* silicon, N(i), charge 0, spin 1/2, about Cs symmetry, nucleus: Si with 4 Si at 2.37 to 2.46 Å, 3.29 Å from the atom with the most spin: PBEsol on HSE06 geometries spin density integrated over the atom's Voronoi cell 0.049 electrons
* beta-silicon nitride, O(i), charge -1, spin 1/2, about Cs symmetry, nucleus: Si with 4 N at 1.72 to 1.74 Å, 2.82 Å from the atom with the most spin, mean of 2 alike: r2SCAN on HSE06 geometries (remark: this charge is never the stable one) spin density integrated over the atom's Voronoi cell -0.001 electrons
* α-quartz SiO2 in P3221, Ge on Si's site next to a vacancy of O, charge +1, spin 1/2, about C1 symmetry, nucleus: Si with 4 O at 1.61 to 1.62 Å, 3.2 Å from the atom with the most spin: PBEsol on HSE06 geometries (remark: this charge is never the stable one) spin density integrated over the atom's Voronoi cell 0.008 electrons
* 4H-silicon carbide, O(C)–F(i) complex, 4H polytype, charge 0, spin 1/2, on the quasi-cubic site of C, about Cs symmetry, nucleus: Si with 4 C at 1.87 to 1.89 Å, 2.73 Å from the atom with the most spin, mean of 2 alike: PBEsol on HSE06 geometries spin density integrated over the atom's Voronoi cell 0.049 electrons
* monoclinic HfO2 in P21/c, interstitial F next to interstitial H, charge +1, spin 1/2, about C1 symmetry, nucleus: F with 2 O at 2.12 to 2.29 Å and 3 Hf at 2.22 to 2.48 Å, part of the defect, 2.12 Å from the atom with the most spin: HSE06 hybrid DFT spin density integrated over the atom's Voronoi cell 0.078 electrons, integrated s spin density inside the atomic PAW sphere 0.004 electrons, atomic p spin population ρ_p (PAW sphere) 0.071 electrons
* sinoite (disilicon dinitride oxide), O(N)–V(N) complex, charge +1, spin 1/2, about C1 symmetry, nucleus: Si with 1 O at 1.63 Å and 1 N at 1.74 Å, 2.56 Å from the atom with the most spin: HSE06 hybrid DFT (remark: this charge is never the stable one) spin density integrated over the atom's Voronoi cell 0.227 electrons, integrated s spin density inside the atomic PAW sphere -0.004 electrons, atomic p spin population ρ_p (PAW sphere) 0.068 electrons, d contribution to the site's PAW-sphere spin magnetisation 0.026 electrons
* cubic yttria, V(Y), charge -2, spin 1/2, on the Y site with 6 O at a mean 2.28 Å, about C1 symmetry, nucleus: Y with 6 O at 2.20 to 2.37 Å, 2.29 Å from the atom with the most spin: PBEsol on HSE06 geometries (remark: this charge is never the stable one) spin density integrated over the atom's Voronoi cell -0.010 electrons
* ordered Hf0.5Zr0.5O2 in Pc, C(O), polar orthorhombic phase, Hf and Zr in alternate (001) planes, charge +1, spin 1/2, on the O site with 2 Hf and 2 Zr at a mean 2.19 Å, about C1 symmetry, nucleus: Hf with 6 O at 2.02 to 2.36 Å and 1 C at 2.53 Å, 2.53 Å from the atom with the most spin: HSE06 hybrid DFT (remark: this charge is never the stable one) spin density integrated over the atom's Voronoi cell 0.039 electrons, integrated s spin density inside the atomic PAW sphere 0.001 electrons, atomic p spin population ρ_p (PAW sphere) 0.004 electrons, d contribution to the site's PAW-sphere spin magnetisation 0.024 electrons
* InGaZnO4 in P2/m, Co on Ga's site, Ga and Zn ordered in rows, charge +1, spin 3/2, about Cs symmetry, nucleus: Ga with 5 O at 1.86 to 2.14 Å, 3.32 Å from the atom with the most spin, mean of 2 alike: HSE06 hybrid DFT (remark: the ground state is unsure) spin density integrated over the atom's Voronoi cell 0.005 electrons, integrated s spin density inside the atomic PAW sphere 0.001 electrons, atomic p spin population ρ_p (PAW sphere) 0.003 electrons, d contribution to the site's PAW-sphere spin magnetisation 0.003 electrons
* cassiterite (stannic oxide), Al(Sn)–V(O) complex, charge +2, spin 1/2, about Cs symmetry, nucleus: Sn with 6 O at 2.04 to 2.13 Å, 4.61 Å from the atom with the most spin, mean of 2 alike: PBEsol on HSE06 geometries spin density integrated over the atom's Voronoi cell 0.000 electrons
* zinc-blende Si0.5Ge0.5 in F-43m, V(Ge)–F(i) complex, an ordered alloy, charge -2, spin 1/2, about Cs symmetry, nucleus: Ge with 4 Si at 2.40 to 2.43 Å, 4.13 Å from the atom with the most spin, mean of 2 alike: DD-PBE0 on HSE06 geometries spin density integrated over the atom's Voronoi cell 0.025 electrons
* wurtzite AlN in P63mc, N on Al's site, charge -3, spin 1/2, about C1 symmetry, nucleus: Al with 4 N at 1.81 to 1.90 Å, 2.89 Å from the atom with the most spin: DD-PBE0 on HSE06 geometries spin density integrated over the atom's Voronoi cell 0.018 electrons
* indium(III) phosphide, V(In), charge 0, spin 1/2, about Cs symmetry, nucleus: P with 4 In at 2.55 to 2.59 Å, 2.59 Å from the atom with the most spin: r2SCAN on HSE06 geometries (remark: a lower, rearranged state exists; the state is in doubt) spin density integrated over the atom's Voronoi cell 0.063 electrons
* cubic diamond (carbon), Cu(C), charge +1, spin 1, about C3v symmetry, nucleus: C with 3 C at 1.49 to 1.52 Å and 1 Cu at 1.79 Å, 1.79 Å from the atom with the most spin, mean of 3 alike: r2SCAN on HSE06 geometries spin density integrated over the atom's Voronoi cell 0.337 electrons